DFT results

r2SCAN+rVV10 gives Pt$_{4}$NbSSe$_{9}$ (P3m1, No. 156) a lattice constant a of 3.673 Å, a lattice constant c of 27.85 Å, a density of 8.248 g/cm³ and a mean distance to the nearest neighbour of 2.517 Å.

DFT-r2SCAN predicts that Pd$_{3}$Rh$_{2}$ (R$\bar{3}$m, No. 166) (at 2 GPa) has a lattice constant a of 2.732 Å, a lattice constant c of 33.31 Å, a density of 12.15 g/cm³, a mean distance to the nearest neighbour of 2.686 Å, a shortest distance from Rh to its first shell of neighbours of 2.624 Å and a longest distance from Rh to its first shell of neighbours of 2.732 Å.

DFT-HSE06 gives CsLaSTe (R3m) (-2.4% biaxial strain in the (0001) plane) a lattice constant a of 4.408 Å, a lattice constant c of 26.00 Å, a density of 4.913 g/cm³, a mean distance to the nearest neighbour of 3.163 Å, a shortest distance from La to its first shell of neighbours of 2.916 Å and a longest distance from La to its first shell of neighbours of 3.204 Å.

DFT-r2SCAN gives MnCu5As (P4/mmm) (at 20 GPa) a lattice constant a of 3.543 Å, a lattice constant c of 6.727 Å, a density of 8.803 g/cm³, a mean distance to the nearest neighbour of 2.411 Å, a shortest distance from As to its first shell of neighbours of 2.373 Å and a longest distance from As to its first shell of neighbours of 2.373 Å.

DFT-r2SCAN gives In$_{4}$AsP$_{3}$S$_{8}$Se$_{8}$ (C2, No. 5) a lattice constant a of 18.42 Å, a lattice constant b of 9.353 Å, a lattice constant c of 8.401 Å, a density of 3.847 g/cm³, a mean distance to the nearest neighbour of 2.205 Å and a β of the conventional cell of 115.3 °.

DFT-r2SCAN gives Ti$_{2}$HfN$_{3}$ (C2/m, No. 12) (-0.5% biaxial strain in the (010) plane) a lattice constant a of 9.666 Å, a lattice constant b of 4.357 Å, a lattice constant c of 6.129 Å, a density of 8.566 g/cm³, a mean distance to the nearest neighbour of 2.109 Å and a shortest distance from Ti to its first shell of neighbours of 2.063 Å.

DFT-r2SCAN gives Ta16Cu2Au2AlGa3 (I422) (at 3 GPa) a lattice constant a of 8.912 Å, a lattice constant c of 10.12 Å, a density of 15.09 g/cm³, a mean distance to the nearest neighbour of 2.601 Å, a shortest distance from Al to its first shell of neighbours of 2.505 Å and a longest distance from Al to its first shell of neighbours of 2.683 Å.

DFT-r2SCAN gives SnSi$_{2}$ (Pmna, No. 53) (+3% uniaxial strain along [010]) a lattice constant a of 4.007 Å, a lattice constant b of 12.92 Å, a lattice constant c of 5.653 Å, a density of 3.967 g/cm³, a mean distance to the nearest neighbour of 2.460 Å and a shortest distance from Sn to its first shell of neighbours of 2.618 Å.

DFT-r2SCAN gives CuRuW (I4mm, No. 107) (+1% biaxial strain in the (110) plane) a lattice constant a of 3.142 Å, a lattice constant c of 8.482 Å, a density of 13.82 g/cm³, a mean distance to the nearest neighbour of 2.611 Å, a shortest distance from W to its first shell of neighbours of 2.604 Å and a longest distance from W to its first shell of neighbours of 3.142 Å.

DFT-r2SCAN predicts that RhNiCu2Al4 (Imm2) has a lattice constant a of 5.869 Å, a lattice constant b of 5.883 Å, a lattice constant c of 11.78 Å, a density of 6.477 g/cm³ and a mean distance to the nearest neighbour of 2.530 Å.

r2SCAN+D3(BJ) predicts that YBrClI (P$\bar{1}$, No. 2) (+0.5% uniaxial strain along [010]) has a lattice constant a of 7.830 Å, a lattice constant b of 7.996 Å, a lattice constant c of 7.978 Å, a density of 4.513 g/cm³, a mean distance to the nearest neighbour of 2.859 Å and a shortest distance from Cl to its first shell of neighbours of 2.710 Å.

DFT-HSE06 predicts that Sr2BiSbO4BrCl (Pm) (at 4 GPa) has a lattice constant a of 6.645 Å, a lattice constant b of 4.156 Å, a lattice constant c of 7.660 Å, a density of 5.553 g/cm³, a mean distance to the nearest neighbour of 2.290 Å and a shortest distance from Cl to its first shell of neighbours of 2.901 Å.

DFT-HSE06 predicts that ordered AgAlS$_{1.5}$Te$_{0.5}$ (C2, No. 5) has a lattice constant a of 12.07 Å, a lattice constant b of 5.819 Å, a lattice constant c of 6.028 Å, a density of 4.363 g/cm³, a mean distance to the nearest neighbour of 2.382 Å and a β of the conventional cell of 117.5 °.

DFT-r2SCAN predicts that Ga$_{4}$Ca$_{2}$Na (Immm, No. 71) (-2.25% biaxial strain in the (100) plane) has a lattice constant a of 4.172 Å, a lattice constant b of 4.286 Å, a lattice constant c of 18.79 Å, a density of 3.776 g/cm³, a mean distance to the nearest neighbour of 2.769 Å and a shortest distance from Ca to its first shell of neighbours of 3.102 Å.

DFT-r2SCAN predicts that ordered Cd$_{0.8}$Zn$_{0.2}$S (I$\bar{4}$m2, No. 119) (-0.8% biaxial strain in the (001) plane) has a lattice constant a of 4.039 Å, a lattice constant c of 29.48 Å, a density of 4.662 g/cm³, a mean distance to the nearest neighbour of 2.485 Å, a shortest distance from S to its first shell of neighbours of 2.369 Å and a longest distance from S to its first shell of neighbours of 2.538 Å.

DFT-r2SCAN gives Sc2Pd4ZnIn (R-3m) (+0.75% biaxial strain in the (11-20) plane) a lattice constant a of 4.565 Å, a lattice constant c of 22.53 Å, a density of 8.589 g/cm³, a mean distance to the nearest neighbour of 2.730 Å, a shortest distance from Zn to its first shell of neighbours of 2.713 Å and a longest distance from Zn to its first shell of neighbours of 2.800 Å.